Calculated properties

amorphous InGaZnO4 film surface with an areal OH density of 6.9/nm², reaction O-H* + HfCl4 → O-HfCl3* + HCl at a full inhibitor layer of (dimethylamino)trimethylsilane (bound by SiMe3(NMe2) + H* → SiC3H9* + C2H7N; 3.4 per nm²), 1.16 nm² cell by ωB97M-V//r2SCAN+rVV10 (remark: not checked against measurements; from a constrained structure, not a true saddle; one patch of a glass that a learned potential made; the slab has a lower form; the true top may be higher) → energy of the transition state with respect to the separated reactants 1.20 eV, activation barrier from the adsorbed state 1.63 eV, shift of the transition-state energy by the inhibitor, inhibited less uninhibited surface, each at its best site 2.97 eV
ion-pair production in the gas phase (e + HNC → H⁺ + CN⁻ + e), parent molecule: hydrogen isocyanide by PBE0-D3(BJ)//ωB97X-D3(BJ) (remark: not checked against measurements) → thermochemical onset at 0 K 14.58 eV
gas-phase dissociative electron attachment e⁻ + SiF3(SMe) → SiF3 + SMe⁻ by ωB97M-V//ωB97X-D3(BJ) (remark: not checked against measurements) → thermochemical onset at 0 K 2.26 eV
bare molybdenum(110), H2 adsorbed on a full inhibitor layer of methanethiol (bound by MeSH → CH3S* + ½ H2; 7.8 per nm²), 1.54 nm² cell by rev-vdW-DF2//r2SCAN+rVV10 (remark: r2SCAN+rVV10 missed its lab check on layers' densities and losses) → molecular ΔE_ads (negative for binding) -0.05 eV
TiBr* → Ti* + Br* on the Si-terminated C49-TiSi2(021) surface (a < c < b) by r2SCAN+rVV10//rev-vdW-DF2 (remark: this method puts whole depositions too far uphill) → ΔrE for separately adsorbed species 0.61 eV
oxygen atom adsorbed on the Al termination of RuAl(100), 1.4 O atoms/nm², most stable site by rev-vdW-DF2 → height h of O above the top atoms of the bare surface 1.34 Å, distance between O and the closest Al atom 1.79 Å, q_Bader(O) -1.56 e
amorphous multicomponent oxide with In, Ga and Zn cations in a mole ratio of 3:1:2, O atom (bonded to 2 In and 1 Zn; 3.54 Å from the defect) at an O vacancy (charge 0; the missing O was bonded to 2 In and 2 Zn; nearest metals Zn at 1.7 Å, In at 2.0 Å, Zn at 2.3 Å, In at 2.5 Å and In at 3.2 Å) by r2SCAN (remark: not checked against measurements; a learned potential made the glass; it may ionize in a larger cell; with the core hole its sign may differ) → initial-state O 1s core-level shift (CLS) from the mean O binding energy in the defect-free film 0.05 eV, O 1s binding energy shift without final-state effects, relative to the same atom in the absence of the defect 0.16 eV
W(N(CH3)2)/W(110) by r2SCAN+rVV10//rev-vdW-DF2 (remark: the same calculation in rev-vdW-DF2 missed its lab check) → formation energy relative to W(s), CH4(g), NH3(g) and H2(g) 2.11 eV
monoclinic HfO2, space group P21/c, with Gd on 3.12% and Nb on 3.12% of cation sites, stress-free, one quasi-random Hf30GdNbO64 cell by r2SCAN (remark: not checked against measurements) → direction-averaged optical permittivity 4.60
quartz (silica) (P3221), N dopant on an O site complexed with a Mg dopant on a Si site (NO–MgSi), charge +2, spin 1/2, about C1 symmetry, nucleus: O with 2 Si at 1.60 to 1.63 Å, 3.7 Å from the atom with the most spin by r2SCAN on HSE06 geometries (remark: in a test radical the isotropic part was over 25% off the all-electron value) → isotropic part of the ¹⁷O hyperfine tensor -2.19 MHz, A_dip(¹⁷O) (A∥ = A_iso + 2A_dip) -0.44 MHz
amorphous HfO2 with 6.7 OH per nm², reaction O-H* + MoCl5 → O-MoCl4* + HCl at a full inhibitor layer of aniline (bound by aniline + OH* → C6H6N* + H2O; 4.2 per nm²), less one molecule per cell,, 1.19 nm² cell, gas at 10 Pa by transition-state theory on r2SCAN+rVV10 (remark: not checked against measurements; one patch of a glass that a learned potential made; with estimated vibrations) → Ea(from adsorbed state, 400 °C) in the Arrhenius rate law 0.86 eV, log₁₀ of the Arrhenius prefactor for the surface reaction starting from the adsorbed state, in s⁻¹, at 400 °C 13.5, log10 of the first-order rate constant for reaction of the adsorbed species, in s⁻¹, at 400 °C 7.0, log10 of the fraction of impinging molecules that react at 400 °C 0.0
Au (gold) (Fm-3m), in shear on (110) along [001], other stresses relaxed by r2SCAN → initial shear modulus 23.9 GPa
gaseous PtO3, name: platinum trioxide by ωB97M-V//ωB97X-D3(BJ) (remark: spin-contaminated) → O 2p weight in the hole orbital created by vertical ionization 80 %, Pt 5d weight in the hole orbital created by vertical ionization 19 %, root-mean-square radius of the orbital emptied on vertical ionisation 1.2 Å
gas-phase formation of Al(C2H5)F2 and Zn(C2H5)F from AlF3 and Zn(C2H5)2 via ligand exchange by transition-state theory with Eckart tunneling on PW6B95-D3(BJ)//ωB97X-D3(BJ) (remark: not checked against measurements; in ωB97M-V at 300 °C it's limited by the products' separation, so only an upper bound; part of the path wasn't followed, so the barrier may be higher; overstated, as the saddle lies below the reactants; the pair may be trapped as a complex) → common logarithm of the high-pressure limiting rate coefficient in cm³ molecule⁻¹ s⁻¹ at 100 °C -15.4, common logarithm of the high-pressure limiting rate coefficient in cm³ molecule⁻¹ s⁻¹ at 200 °C -14.0, common logarithm of the high-pressure limiting rate coefficient in cm³ molecule⁻¹ s⁻¹ at 300 °C -13.0, common logarithm of the high-pressure limiting rate coefficient in cm³ molecule⁻¹ s⁻¹ at 400 °C -12.3
a-In-Ga-O (cation ratio In:Ga = 1:1), O atom (bonded to 4 In; 3.62 Å from the defect) at interstitial H (charge +1; as a hydroxyl; nearest metals Ga at 2.3 Å, Ga at 2.3 Å, Ga at 2.5 Å, Ga at 2.9 Å and In at 3.2 Å) by r2SCAN (remark: such values missed their lab check; a learned potential made the glass) → ¹⁷O quadrupolar coupling constant C_Q 1.70 MHz, quadrupolar asymmetry parameter ηQ 0.72
GaAs (space group F-43m) doped with 3.4×10²⁰ cm⁻³ Se occupying 1.56% of the As sublattice, periodic array of neutral dopants, at the undoped r2SCAN lattice, no spin-orbit coupling by r2SCAN (remark: the same calculation in HSE06 missed its lab check) → BM shift (undoped host, RBA, same electron density n) 0.667 eV, rigid-band electron optical effective mass of the undoped host at equal carrier density 0.176 m_0, unscreened plasmon energy of the undoped host at matched electron density in the rigid-band approximation (RBA) 1.64 eV
dissociative electron ionisation of an isolated AlCl2(NCO) molecule into AlCl2⁺, neutral NCO and 2 outgoing electrons by CCSD(T)//ωB97X-D3(BJ) (remark: not checked against measurements) → thermochemical onset at 0 K 13.04 eV
β-Si3N4 (P63/m), As on Si's site, charge +1, no free-carrier scattering, 1e20 defects/cm³, averaged over directions by r2SCAN + T-matrix and Boltzmann transport (remark: this method missed its lab check on dopants that give free carriers; the defect's scattering is probably a little low; this method makes the pure crystal's conductivity far too high) → phonon heat conductivity at a temperature of 200 K 171 W/m·K, phonon heat conductivity at a temperature of 400 K 87.3 W/m·K, phonon heat conductivity at a temperature of 600 K 59.6 W/m·K
substrate-free ZrO2 film 6 cation layers thick, cut parallel to the (001) plane of the monoclinic P21/c crystal, at -1.5% biaxial strain, bare by r2SCAN+rVV10 (remark: the same calculation in HSE06 missed its lab check; the k-mesh can miss a band edge) → IP (bulk VBM, average of both sides) 7.77 eV
H interstitial in amorphous In-Ga-Zn-O (In:Ga:Zn = 2:1:2), 161-atom sample no. 5 by r2SCAN (remark: a learned potential made the glass; not checked against measurements; the RPA puts such levels lower in energy) → Ec − E(+1/-1) between the ground-state sites of the two charge states (q = -1: hydride only) -1.19 eV
C14 Laves phase CsNa2 (P63/mmc), r2SCAN structure by r2SCAN + Boltzmann transport with a constant mean free path (remark: not checked against measurements) → transverse Lorentz-force magnetoresistance Δρ/ρ (mean over three axes, B × MFP = 100 T nm) 3.0 %, transverse Lorentz-force magnetoresistance Δρ/ρ (mean over three axes, B × MFP = 1000 T nm) 70 %, relative resistivity change from orbital motion in a longitudinal magnetic field, averaged over three axes at Bℓ = 100 T nm 0.82 %, relative resistivity change from orbital motion in a longitudinal magnetic field, averaged over three axes at Bℓ = 1000 T nm 10 %
amorphous TiO2 film surface with an areal OH density of 4.1/nm², reaction O-H* + Hf(MeCp)2Me2 → O-Hf(MeCp)Me2* + MeCpH (Hf(MeCp)2Me2 = dimethylbis(methylcyclopentadienyl)hafnium), 1.46 nm² cell by HSE06-D3(BJ)//r2SCAN+rVV10 (remark: not checked against measurements; one patch of a glass that a learned potential made) → reaction energy from the separated reactants to the separated products -0.73 eV
bare Si(100), with buckled dimers (p(2×2)), N atom (bonded to 3 C, and to Si of the surface) of intact adsorbed NMe3, coverage 0.85 per nm² by PBEsol ΔSCF on r2SCAN+rVV10 geometries → N 1s BE (vs. E_vac of the adsorbate-free surface, one-point calibration to experiment) 406.39 eV
reaction NiO(g) → Ni(g) + O(g) by B2GP-PLYP-D3(BJ)//ωB97X-D3(BJ) (remark: not checked against measurements; the double hybrid and the other functionals disagree; spin-contaminated) → dissociation energy at 0 K 2.67 eV
Cr on Te's site in free-standing monolayer 2H-MoTe2 by HSE06 (remark: such values missed their lab check) → donor level (0/+) above Ev 0.21 eV, donor ionization energy (0/+) 1.36 eV, CTL (+1/0) w.r.t. vacuum -5.00 eV, acceptor ionization energy (-/0) 0.83 eV, acceptor level (-/0) below Ec 0.74 eV, CTL (0/-1) w.r.t. vacuum -4.39 eV
gas-phase reaction TaBr5 + H2O → TaBr4(OH) + HBr by ωB97M-V//PBE0-D3(BJ) (remark: not checked against measurements; the barrier from the reactants' complex may be much higher) → HTS − ΣH(separated reactants) at 298 K, one step 9.3 kJ mol⁻¹, Gibbs free energy of activation at 298 K and 1 bar (one step, relative to separated reactants) 52 kJ mol⁻¹, Gibbs free energy of activation at 500 K and 1 bar (one step, relative to separated reactants) 82 kJ mol⁻¹, Gibbs free energy of activation at 700 K and 1 bar (one step, relative to separated reactants) 111 kJ mol⁻¹
the gas-phase reaction Al(C2H5)3 → AlH(C2H5)2 + C2H4 by transition-state theory on r2SCAN-D4//PBE0-D3(BJ) with Lindemann falloff (remark: the same calculation in ωB97M-V missed its lab check on main-group rates; the saddle lies below the separated products) → log10(k_uni/s⁻¹) at 300 °C, 100 Pa N2 buffer gas 2.6
polar orthorhombic (Pca21) ZrO2 with Ce on 6.25% of the cation sites, clamped to the polar phase's (001) plane at -1% biaxial strain, in its own lowest orientation, one quasi-random Zr30Ce2O64 cell by r2SCAN+rVV10 → effective coordination number of Ce 6.7, average bond length of Ce 2.258 Å, effective coordination number of Zr 6.8, average bond length of Zr 2.141 Å, effective coordination number of O 3.4, average bond length of O 2.145 Å
gas-phase reaction In(OtBu)3 + HF → InF(OtBu)2 + tBuOH by ωB97M(2)//PBE0-D3(BJ) (remark: not checked against measurements) → reaction enthalpy at 298 K -18.6 kJ mol⁻¹
the transition state of the gas-phase protolysis Pt(MeCp)(CH3)3 + HCl → Pt(CH3)3Cl + MeCpH, singlet path; MeCpH: 1-methylcyclopentadiene by ωB97X-D3(BJ) → absolute value of the imaginary frequency 114 1/cm, q_Hirshfeld (first reactant fragment) 0.00 e
free-standing h-BN monolayer with one B vacancy, the 3 atoms bordering it swapped for O, plus one W adatom by HSE06+rVV10 on r2SCAN+rVV10 geometries (remark: the same calculation in r2SCAN+rVV10 missed its lab check; a lower state that displaces an atom of the sheet isn't counted) → binding energy at the global-minimum site with respect to the free atom, positive if bound 0.30 eV, lowest-energy-site energy with respect to an adatom on the pristine monolayer 0.02 eV
gaseous ScCl2(NHMe)⁻, doublet, anion of: dichloro(methylamido)scandium by ωB97X-D3(BJ) → zero-point energy correction 1.478 eV